First-principles data

Compound; System; Theory; Remark; Total kinetic energy of the atoms remaining at the end of the 327 fs trajectory [eV]; Rise in the system's potential energy when the run ends at 327 fs [eV]; Energy lost to the surrounding solid (modeled as damping) by the end of the simulation at 327 fs [eV]
initially bare monoclinic HfO2(-111), after adding 10.7 HF per nm²; one impact of a neutral 25 eV Ar atom, at normal incidence, lateral offsets 1.26 Å from H (0.3 Å down from the top) and 1.79 Å from F (0.2 Å down from the top), surface at 0 K; r2SCAN molecular dynamics; "the total energy wasn't well conserved; one trajectory, not a mean"; 5.82; 10.83; 5.34